{"formula": "Mg9W12(OH)2S24Br16", "sg": "P3", "xc": "DFT (r2SCAN)", "ΔH_f [eV atom⁻¹]": -1.27}
{"formula": "Ge4Si4B9As8N9", "sg": "P3m1, No. 156", "xc": "r²SCANh", "calculated minimum direct energy gap [eV]": 2.14, "calculated band gap including spin-orbit coupling [eV]": 2.05, "crystal density [g cm⁻³]": 3.48, "energy relative to competing phases [meV/atom]": 17}